Calculated properties

Calculations on adsorbed Ru(CH3C(CH)C(CH2)CH3)(CO)3 on the (10-11) surface of ruthenium with RPBE//rev-vdW-DF2 (remark: the same calculation in rev-vdW-DF2 missed its lab check; some starts fell apart, so it may be short-lived) yield a formation energy ΔE_f with respect to solid ruthenium and gaseous CH4, H2O and H2 of 10.72 eV.